Calculated properties

hybrid DFT (HSE06) gives a (11-20)-oriented rhombohedral LiLuTe<sub>2</sub> surface (No. 166) (film thickness 14.7 Å) an E<sub>vac</sub> − E<sub>CBM</sub> of 3.5 eV. DFT (PBEsol) gives the (110) surface of Rh2NiGe (Fm-3m) (4.2 Å film) a total magnetic moment per atom of 0.4 μB/atom. DFT (r2SCAN) gives the (100) surface of Hf2Te (C2/m) (22.6 Å film) a mean nearest-neighbour distance of 2.927 Å, a vertical distance between the film's topmost and bottommost nuclei of 20.47 Å and a minimum interatomic distance of 2.866 Å. DFT (PBEsol) gives Sr3PtAlIn2Sn2 (Amm2) an average DOS within approximately ±0.4 eV of the Fermi level of 0.441 states/eV per atom and an energy of mixing ΔE<sub>mix</sub> (reference states: Sr<sub>3</sub>PtIn<sub>3</sub>Sn<sub>2</sub> and Sr<sub>3</sub>PtAl<sub>3</sub>Sn<sub>2</sub>, both in space group P-62m) of -1.545 meV/atom.